DFT-PBEsol run on orthorhombic Li2 O2 Pd1 (Immm), [010] axis strained uniaxially by -1.5% finished: maximum distance from O to its first-shell neighbors = 2.045 Å, mean lateral strain ε_lat = 0.301 %
DFT-r2SCAN run on cristobalite-type BPO4 (I-4), +0.5% biaxial strain in the (001) plane (remark: doubtful) finished: maximum distance from O to its first-shell neighbors = 1.527 Å